First-principles data

Calculations on Al5W [P6_322, hexagonal] (no deviation from stoichiometry) with r2SCAN + transition-state theory with r2SCAN vibrations (remark: this method missed its lab check on diffusion in compounds; a lower path may exist) yield an Ea(W, ⊥ c, 300 °C) for net transport, non-tracer of 4.99 eV, a base-10 logarithm of the in-plane (basal) diffusion coefficient of W for net transport rather than tracer motion, in cm²/s, at 100 °C of -66.5, a base-10 logarithm of the in-plane (basal) diffusion coefficient of W for net transport rather than tracer motion, in cm²/s, at 300 °C of -42.9, a base-10 logarithm of the in-plane (basal) diffusion coefficient of W for net transport rather than tracer motion, in cm²/s, at 400 °C of -36.4, a D0 of W for net transport (not tracer), ⟂ c of 10 cm²/s and an activation volume of the non-tracer, net-transport diffusivity of W within the ab plane of 0.58 atomic volumes.